Computed values

Task: estimate the r²SCAN+rVV10 result for an adatom of Se on the Se face on free-standing monolayer MoSSe (Janus 2H) (remark: such values missed their lab check).
Answer: transition level ε(0/-1) measured from the VBM 1.97 eV, transition level ε(0/-1) measured down from the CBM -0.30 eV and vacuum-aligned ε(0/-1) -3.91 eV